DFT results

| Crystal | Symmetry | System | Theory | Remark | Maximum zone-center phonon frequency (no LO-TO splitting) [cm-1] |
|---|---|---|---|---|---|
| chalcopyrite GeSb$_2$Zn | - | +3% biaxial strain in the (001) plane, other dimensions held | LDA | without LO-TO splitting | 213 |
| CsCaP | P4/nmm | - | r2SCAN | without LO-TO splitting | 244 |
| tetragonal GaHfTiZn | I$\bar{4}$m2, No. 119 | - | PET-MAD-S 1.6 (machine-learned potential) | without LO-TO splitting | 260 |
| orthorhombic SSeTi | Pnma, No. 62 | - | PBEsol | without LO-TO splitting | 379 |
| wurtz-stannite Ag$_2$CdS$_4$Si | - | +1.6% biaxial strain in the (010) plane | PBEsol | without LO-TO splitting | 507 |
| tetragonal AuNiSn | I4/mmm, No. 139 | +1.5% uniaxial strain along [100] | PBEsol | without LO-TO splitting | 203 |
| As5P3 | P3m1 | +3% uniaxial strain along [11-20], other dimensions held | r2SCAN+D3(BJ) | without LO-TO splitting | 395 |
| InGa3AsSb3 | Cm | - | PBEsol | without LO-TO splitting | 177 |